compound & space group & system & method & remark & result \\
\hline
single Mo atom on freestanding graphene with an alternating N/O-substituted divacancy of 4 rim atoms & - & - & RPBE on r²SCAN+rVV10 geometries & not checked against measurements; leaving the opening costs more; a lower state that displaces an atom of the sheet isn't counted & penetration barrier through the sheet from the most stable site 1.97 eV \\
a-HfO$_{2}$ between two TiN(001) contacts (5.2 extra O/nm²) & - & Ti atom (bonded to 5 N at 2.04 to 2.13 Å and 1 O at 2.20 Å; bonded to the added O; 2.2 Å into the electrode from the electrode's outer plane) at interstitial O (2.3 Å into the electrode from the electrode's outer plane) in a stack & r²SCAN ΔSCF & atoms' shifts narrowly missed their lab check; one small model of the interface; the stack has a lower, rebuilt form; includes a wider rearrangement of the stack & ΔBE (Ti 2p, same atom, with defect minus without) 0.09 eV \\
gas-phase reaction ZnCl(OAc) → ZnCl + OAc & - & - & ωB97M(2)//PBE0-D3(BJ) & not checked against measurements & BDE_298 431.0 kJ mol⁻¹ \\
interstitial fluorine in amorphous indium gallium oxide (In:Ga = 2:1) & - & site of a threefold-coordinated fluoride anion at charge -1, F bound to Ga at 2.07 Å and In at 2.24 and 2.29 Å, E$_{F}$ at the bottom of the conduction band, with respect to ½F$_{2}$ & HISS & a learned potential made the glass; not checked against measurements; one site in one model & energy of formation for charge state -1 -2.49 eV \\
a-InGaZnO$_{4}$ & - & Ga atom (neighbours O at 1.89, 1.90, 1.95, 2.02 and 2.03 Å; nearest metal Zn at 2.86 Å; 3.19 Å from the defect) at interstitial H (charge +1; as a hydroxyl; nearest metals Ga at 2.6 Å, In at 2.6 Å, Zn at 2.6 Å, Zn at 2.9 Å and Ga at 3.2 Å) & DFT-r2SCAN & such values missed their lab check; a learned potential made the glass; includes a lasting rearrangement of the glass & C_Q(⁷¹Ga) -14.8 MHz; quadrupole asymmetry parameter η 0.43 \\
pseudomorphic nickel on gold (100) & - & - & rev-vdW-DF2 & the same calculation in r2SCAN+rVV10 missed its lab check on wetting & differential formation energy per atom of monolayer 1, unstrained bulk metal reference (wetting if negative) 0.95 eV; energy cost per atom of growing monolayer 2 from strain-free bulk metal -0.01 eV; energy cost per atom of growing monolayer 3 from strain-free bulk metal 0.12 eV; γ(1 ML/substrate) − γ(bare substrate), with μ$_{metal}$ = E$_{bulk}$ 1.79 J m-2; energy per atom to bury the first monolayer beneath the top substrate layer -0.81 eV \\
rhodium monosilicide (RhSi) & P2$_{1}$3, cubic & C$_{i}$ & RPBE + defect scattering theory & not checked against measurements; only the initial slope, as a whole at.% may add far less; may not be converged with the cell's size & residual resistivity per atomic percent in the dilute limit 224 μΩ cm per at.% \\
Y-doped ferroelectric ZrO$_{2}$ (Pca21, 6.25% cation substitution, 1.56% of O sites vacant for charge compensation) with dopants filling adjacent (001) cation planes one after another & - & stress-free Zr$_{30}$Y$_{2}$O$_{63}$ supercell, uniform polarization switching through the Pbcm phase, oxygen passing through the cation planes & DFT-r2SCAN & not checked against measurements & energy barrier for polarization reversal 153.2 meV per formula unit; energy of the switched state relative to the initial state, with the dopant sites unchanged -0.1 meV per formula unit; ½ΔP on switching, c-axis component 71.9 μC cm⁻² \\
wurtzite GaN co-doped with Mg (16.7% of cation sites) and Zr (16.7% of cation sites) & - & zero stress, one Ga$_{32}$Mg$_{8}$Zr$_{8}$N$_{48}$ special quasirandom structure (SQS), single-domain & r²SCAN+rVV10 & this method missed its lab check & piezoelectric charge constant d33 11.4 pm/V; piezoelectric charge constant d31 -4.3 pm/V; piezoelectric charge constant d15 -3.8 pm/V; d$_{33}$,f of a substrate-clamped film along the c axis 7.48 pm/V \\
gas-phase ion-pair formation e⁻ + InMe(Me-amd) → InMe⁺ + Me-amd⁻ + e⁻ & - & Me-amd: N,N'-dimethylacetamidinato & ωB97M-V//ωB97X-D3(BJ) & not checked against measurements & minimum energy thermochemically required for the reaction at 0 K 7.66 eV \\
gaseous FeF2(CO)3⁺ & - & sextet, cation of: tricarbonyldifluoroiron & ωB97X-D3(BJ) & a ground state's spin is unsure & Hirshfeld partial charge on iron 0.65 e; partial charge per F atom (Hirshfeld) -0.21 e; min. signed Hirshfeld charge on one CO ligand 0.25 e; highest sum of the C and O Hirshfeld charges within one carbonyl ligand 0.28 e; spin population (Hirshfeld) of the iron atom 4.14; Hirshfeld spin population per F atom 0.32 \\
freestanding Al$_{2}$O$_{3}$ thin film with (001) surfaces and 6 cation layers derived from the bulk θ structure (C2/m) & - & 11.8 × 2.9 × 5.6 Å cell setting, 2×1 lateral supercell, uptake of 2 H$_{2}$O per 34 Å² of each surface & PBEsol on r²SCAN+rVV10 geometries & not checked against measurements; sensitive to the arrangement of H & absolute difference in E$_{vac}$ between the top and bottom surfaces 0.00 eV \\
gaseous AlMe3(py) & - & py: pyridine & PBE0-D3(BJ) & - & molecular dipole 6.65 D; HOMO energy level -6.53 eV; computed HOMO–LUMO gap 4.51 eV; ZPVE 519.4 kJ mol⁻¹; standard molar entropy at 298 K 470 J/(mol K); harmonic IR peak position of the most intense band 728 cm-1 \\
bare Rh(111) surface & - & C atom (in CH3; bonded to 3 H, and to 3 Rh of the surface) of the adsorbed product of the step InMe3 → InMe2* + Me*, adsorption density 1.01 nm⁻² & r²SCAN+rVV10 & the product may have lower forms & minimum bond distance r$_{min}$(C–H) 1.11 Å; longest C–H bond 1.12 Å; min. C-Rh bond length (to surface) 2.23 Å; d$_{max}$(C–Rh) to the surface 2.28 Å; Δz above the uppermost heavy atom of the adsorbate-free surface 1.7 Å \\
gaseous OsS2 & - & name: osmium disulfide & binary-encounter-Bethe (BEB) theory on Hartree-Fock orbitals with an ωB97M-V threshold & not checked against measurements; its ionization threshold is unsure; Hartree-Fock's electronic state may differ from DFT's & total ionisation cross section σ$_{ion}$ for 70 eV electrons 12.1 Å²; total ionisation cross section σ$_{ion}$ for 100 eV electrons 11.5 Å²; total ionisation cross section σ$_{ion}$ for 200 eV electrons 8.81 Å²; total ionisation cross section σ$_{ion}$ for 500 eV electrons 5.06 Å²; total ionisation cross section σ$_{ion}$ for 1000 eV electrons 3.04 Å² \\
a-Si$_{3}$N$_{4}$ with an areal density of 4.3 per nm² for NH$_{2}$ and 4.3 per nm² for NH & - & reaction [C5HF6O2]* + HfCp(NMe2)3 → NMe2* + [C5HF6O2]Hf(C5H5)(NMe2)2 (HfCp(NMe2)3 = (cyclopentadienyl)tris(dimethylamido)hafnium) at a full inhibitor layer of hexafluoroacetylacetone (enol) (bound by Hhfac + NH2* → C5HO2F6* + NH3; 1.7 per nm²), 1.16 nm² of surface per supercell & HSE06-D3(BJ)//r²SCAN+rVV10 & not checked against measurements; a higher saddle may lie on the way; its edge-sharing tetrahedra may be unusually reactive; one patch of a glass that a learned potential made; the slab has a lower form & transition-state energy relative to the separated reactants 2.77 eV; ΔE‡ (from the adsorbed state) 3.37 eV \\
reaction HF* → F* + H* on Si-terminated tetragonal MoSi2(112) precovered with 14.5 F per nm² & - & slab area 1.24 × 10⁻¹⁴ cm² per cell & harmonic transition-state theory on rev-vdW-DF2 & this method missed its lab check on clean surfaces' barriers; the layer has a lower arrangement that the search missed; the surface itself rearranges; the layer rearranges into a higher form than its reference, and a lower one may exist; may include a further rebuilding of the surface & common logarithm of the reaction probability per surface collision from the gas phase at 300 °C, layer blocking not included -7.8 \\
Cr adatom on freestanding h-BN monolayer with a B vacancy, biaxially stretched by 6% & - & at the site where it adsorbs & r²SCAN+rVV10 & this method missed its lab check & vertical distance from the sheet midplane 0.63 Å \\
O_i in a-In-Ga-Zn-O (In:Ga:Zn = 1:1:2) & - & at a site where it rests at charge 0 as a peroxide ion, with O bonded to Ga at 1.90 Å, In at 2.47 Å, and O bonded to Ga at 1.89 Å, Zn at 2.03 Å, Fermi level at the conduction band minimum, against ½O2 & HISS & a learned potential made the glass; not checked against measurements, and a related check on crystals missed; one site in one model; includes a lasting rearrangement of the glass & energy of formation for charge state -2 -1.53 eV \\
monoclinic P21/c HfO$_{2}$ co-doped with Ga (12.5%) and Ta (12.5%) on the cation sublattice & - & cell and ions relaxed to zero stress, single Hf$_{24}$Ga$_{4}$Ta$_{4}$O$_{64}$ SQS cell & DFT-HSE06 & not checked against measurements & shortest lattice parameter of the pseudocubic cell 5.080 Å; intermediate edge length of the pseudocubic cell 5.091 Å; pseudocubic long-axis length 5.304 Å \\
a parallel bilayer of HfS2 on GaS in AbbA BcA stacking & - & sites lettered from the bottom, anions in capitals, strained to a common lattice & HSE06 on r²SCAN+rVV10 geometries & not checked against measurements & VBM relative to the vacuum level above (at 0.20 of the way from Γ to K) -6.655 eV; VBM weight on layer 1 from the bottom 88 %; VBM weight on layer 2 from the bottom 12 %; E$_{C}$(M) − E$_{vac}$,top -4.982 eV; CBM weight on layer 1 from the bottom 0.00 %; CBM weight on layer 2 from the bottom 100 % \\
individual Ru atom on a free-standing 1H-MoS$_{2}$ membrane with a single-atom Mo vacancy & - & - & r²SCAN+rVV10 & not checked against measurements; a trap on the path costs more to leave; leaving the opening costs more & through-sheet diffusion barrier from where the atom lands 0.19 eV \\
zinc-blende gallium monoarsenide & F$\bar{4}$3m, cubic & O$_{i}$, ground-state configuration in each charge state & DFT-HSE06 & - & hydrostatic strain-induced shift in formation energy for charge state q = -2 at ΔV/V = -1.5%, with E$_{F}$ at the valence band maximum 51 meV; ΔE$_{f}$ at -2% biaxial strain in the (001) plane, lowest-energy defect orientation, q = -2, E$_{F}$ = E$_{VBM}$ -82 meV; strain-induced shift in formation energy for the lowest-energy defect orientation, uniaxial stress along [110], -1% strain, q = -2, E$_{F}$ = E$_{VBM}$ -102 meV \\
clean Ge(001)-2x1 with its in-plane lattice constant changed by −3.0% & - & reaction GeH4(g) → GeH3* + H* (dissociative adsorption) at the two atoms of one dimer (bare Ge and bare Ge), slab model with a 2.41 nm² lateral cell & transition-state theory on rev-vdW-DF2//r²SCAN+rVV10 & r2SCAN+rVV10 missed its lab check on barriers & log10 of the number of barrier crossings per second per free site from the gas at 1 Torr, 300 °C -1.1; log10 of the number of barrier crossings per second per free site from the gas at 1 Torr, 400 °C -0.4; log10 of the number of barrier crossings per second per free site from the gas at 1 Torr, 500 °C 0.1; common logarithm of the rate constant in s⁻¹ for the adsorbed reactant to cross the barrier at 300 °C 6.1; common logarithm of the rate constant in s⁻¹ for the adsorbed reactant to cross the barrier at 400 °C 7.0; common logarithm of the rate constant in s⁻¹ for the adsorbed reactant to cross the barrier at 500 °C 7.7 \\